DFT results

r2SCAN gives Ag2 Al2 La1 (I4/mmm) an a-axis lattice constant of 4.533 angstrom and a lattice constant c of 10.47 angstrom.
r2SCAN gives Sc substituting for Ta in Ba2LaTaO6 (R-3) (1 in 4) an a-axis lattice constant of 6.172 angstrom, a lattice constant c of 14.81 angstrom, an average distance from the impurity site to the 6 nearest atoms of 2.099 angstrom and a volumetric strain based on volume per atom of 0.555 %.